Formula & Space group & Theory & Result \\
\hline
Hf₂VNi & P4/mmm & r²SCAN & maximum spin moment within an atomic sphere 2.17 μB \\
Pb5MnSb2O11 & Cmcm & r2SCAN+U & maximum spin moment within an atomic sphere 4.31 μB \\
Ca₂MnPtO₆ & C2/m & r2SCAN+U & maximum spin moment within an atomic sphere 2.68 μB \\
Sc₂V₂Ge₂N & I4/mmm & r²SCAN & maximum spin moment within an atomic sphere 1.28 μB; energy difference E_non-AM − EAM between the most stable non-altermagnetic and altermagnetic orders -37 meV per magnetic atom \\
Ni₉GaSn₂ & P4/mmm & r²SCAN & maximum spin moment within an atomic sphere 0.50 μB \\
Zr₃Co₂ & Immm & r²SCAN & maximum spin moment within an atomic sphere 0.20 μB \\
ordered WMnFeGa₀.₅Al₀.₅ & P4̄m2 & r²SCAN & maximum spin moment within an atomic sphere 2.46 μB; mean spin-splitting energy over the uppermost 1 eV of the occupied bands 0.018 eV; avg. spin splitting (CBM to CBM + 1 eV) 0.020 eV; energy difference E_non-AM − EAM between the most stable non-altermagnetic and altermagnetic orders 1.0 meV per magnetic atom \\
Hf₁₁Co₄Al₉ & Cmmm & r²SCAN & maximum spin moment within an atomic sphere 0.86 μB; mean spin-splitting energy over the uppermost 1 eV of the occupied bands 0.027 eV; avg. spin splitting (CBM to CBM + 1 eV) 0.033 eV; energy difference E_non-AM − EAM between the most stable non-altermagnetic and altermagnetic orders 2.4 meV per magnetic atom \\
Sr₂Ti₂Sb₂OF₂ & I4/mmm & r²SCAN & maximum spin moment within an atomic sphere 0.54 μB; energy difference E_non-AM − EAM between the most stable non-altermagnetic and altermagnetic orders -32 meV per magnetic atom \\
Sr₂MgRhO₆ & I4/m & r²SCAN & maximum spin moment within an atomic sphere 1.21 μB \\
CaFe3F9 & P21/m & r2SCAN+U & maximum spin moment within an atomic sphere 4.05 μB; mean spin-splitting energy over the uppermost 1 eV of the occupied bands 0.000 eV; avg. spin splitting (CBM to CBM + 1 eV) 0.00 eV; energy difference E_non-AM − EAM between the most stable non-altermagnetic and altermagnetic orders 0.9 meV per magnetic atom \\
HfZrFe & C2/m & r²SCAN & maximum spin moment within an atomic sphere 1.54 μB \\
NpPt & Cmcm & r²SCAN & maximum spin moment within an atomic sphere 3.62 μB \\
Ta2Fe3Ru & P63/mmc & r²SCAN & maximum spin moment within an atomic sphere 2.52 μB; energy difference E_non-AM − EAM between the most stable non-altermagnetic and altermagnetic orders -164 meV per magnetic atom \\
Cr₆CN₃ & P1 & r²SCAN & maximum spin moment within an atomic sphere 2.30 μB \\
Ti₃NbO₈ & Cmc2₁ & r2SCAN+U & maximum spin moment within an atomic sphere 0.28 μB; mean spin-splitting energy over the uppermost 1 eV of the occupied bands 0.004 eV; avg. spin splitting (CBM to CBM + 1 eV) 0.012 eV; energy difference E_non-AM − EAM between the most stable non-altermagnetic and altermagnetic orders 0.2 meV per magnetic atom \\